Simulation summary

We ran transition-state theory on rev-vdW-DF2//r2SCAN+rVV10 on the reaction C2H5S* → C2H5* + S* at a full inhibitor layer of ethanethiol (bound by EtSH → C2H5S* + ½ H2; 6.1 per nm²) on Cu(111) (clean surface) (1.48 nm² cell) (remark: r2SCAN+rVV10 missed its lab check on layers' densities and losses; a higher saddle may lie on the way; a lower path may exist; a surface atom is also pulled from its site; the product can fall back, so it assumes a further step that takes 1 s; the products may lie far above their lowest places; with estimated vibrations) and found that its log10 of the net turnover frequency in s⁻¹ at 150 °C, neglecting competing reactions is -6.1, its log10 of the net turnover frequency in s⁻¹ at 250 °C, neglecting competing reactions is -5.0, its log10 of the net turnover frequency in s⁻¹ at 350 °C, neglecting competing reactions is -4.2 and its log10 of the net turnover frequency in s⁻¹ at 450 °C, neglecting competing reactions is -3.6. When the reaction O-H* + Hf(NMe2)4 → O-Hf(NMe2)3* + HNMe2 (Hf(NMe2)4 = tetrakis(dimethylamido)hafnium) at a full inhibitor layer of 1-hexyne (bound by BuCCH + OH* → C6H9* + H2O; 5.0 per nm²), less one molecule per cell, on a-HfO2 with a surface OH coverage of 6.7 per nm² (1.19 nm² cell) is calculated with r2SCAN+rVV10 (remark: not checked against measurements; a surface atom is drawn up, over an unknown barrier; one patch of a glass that a learned potential made), the reaction energy from the separated reactants to the adsorbed products is -0.14 eV. We ran rev-vdW-DF2//r2SCAN+rVV10 on the reaction C6H18NSi2* → CH2* + C5H16NSi2* at a full inhibitor layer of hexamethyldisilazane (bound by SiMe3(NHSiMe3) → Si2C6H18N* + ½ H2; 2.0 per nm²) on W(110) (clean surface) (1.48 nm² cell) (remark: r2SCAN+rVV10 missed its lab check on layers' densities and losses; some of the layer's molecules broke further as it was packed) and found that its activation energy barrier is 0.16 eV. We ran transition-state theory on optB88-vdW//r2SCAN+rVV10 on bis(cyclopentadienyl)dimethylhafnium adsorbed on a full inhibitor layer of acetylacetone (enol) (bound by Hacac → C5H7O2* + ½ H2; 2.5 per nm²) on Ru(0001) (clean surface) (1.57 nm² cell) (remark: not checked against measurements; with estimated vibrations) and found that its Arrhenius Ea for molecular desorption at 250 °C is 0.99 eV, its log10 of the rate coefficient for molecular desorption in s⁻¹ at 150 °C is 6.0, its log10 of the rate coefficient for molecular desorption in s⁻¹ at 250 °C is 8.3 and its log10 of the rate coefficient for molecular desorption in s⁻¹ at 350 °C is 9.8. When the reaction MoH(C5H5)2* + H2 → MoH2(C5H5)2* + H* (with that H on an atom that held the fragment) on TiN(111), with a full layer of O in the places of the next N, and H on one O in three, carrying the product of O-H* + MoCp2H2 → O-MoH(C5H5)2* + H2 (0.93 nm² cell, gas at 10 Pa) is calculated with transition-state theory on optB88-vdW//r2SCAN+rVV10 (remark: not checked against measurements; a by-product's leaving isn't counted; a product has no bond to the surface, and might desorb; a structure isn't fully relaxed; other bonds change too; the precursor's own reaction is doubtful; the reference surface relaxed to a lower form), the log10 of the net turnover frequency in s⁻¹ at 150 °C, neglecting competing reactions is -8.4, the log10 of the net turnover frequency in s⁻¹ at 250 °C, neglecting competing reactions is -6.3, the log10 of the net turnover frequency in s⁻¹ at 350 °C, neglecting competing reactions is -4.8 and the log10 of the net turnover frequency in s⁻¹ at 450 °C, neglecting competing reactions is -3.7. When the reaction N-H* + MoOCl4 → N-MoOCl3* + HCl on SiO2(101) (α-cristobalite, NH2 coverage 4.9 nm⁻²) (1.63 nm² cell) is calculated with optB88-vdW//r2SCAN+rVV10 (remark: not checked against measurements; the adsorbed by-product has given its proton to another atom; the slab has a lower form; the surface is metastable, as it has a lower form), the reaction energy from the separated reactants to the adsorbed products is -1.36 eV and the energy cost of desorbing the volatile by-product is 0.94 eV.